Simulation summary

We ran r2SCAN+rVV10 on the band of the symmetric C-H stretch of CH2 bonded to C and N (the lower in wavenumber of 2 such; one mode per cell) at the reacting site after the step Hf(NEtMe)4 → Hf(NEtMe)3* + NEtMe* on bare α-quartz SiO2(0001), closed by siloxane bridges (lateral cell size 1.4 nm²) (remark: the product may have lower forms) and found that its mean bond distance of the stretching bonds is 1.103 Å and its Cartesian interatomic force constant along the bond is 27.1 eV/Å².